Calculated properties

| compound | space group | method | result |
|---|---|---|---|
| platinum molybdenum oxide (PtMoO5) | P-1 | r2SCAN+rVV10 | formation enthalpy -1.43 eV per atom |
| barium palladium scandium oxide (BaPdSc2O6) | P-31m | r²SCAN | mean atomic volume 15.9 Å^3/atom |
| cobalt gallium germanide (Co3GaGe3) | C2 | r²SCAN | formation enthalpy -0.04 eV per atom |
| holmium chromium cobalt silicide (HoCrCoSi2) | P4/nmm | r²SCAN | bulk modulus 130 GPa |
| Fe6TeO12 | R-3 | HSE06 | theoretical band gap Eg 3.27 eV |
| manganese nickel arsenide (MnNiAs) | P6_3mc | r²SCAN | formation enthalpy -0.35 eV per atom |
| sodium lithium iron oxide (Na3LiFe4O12) | R3 | r²SCAN | net magnetic moment μ 0.00 μ_B/atom |
| iron chromium telluride (FeCrTe5) | Pnnm | r2SCAN+rVV10 | formation enthalpy -0.18 eV per atom |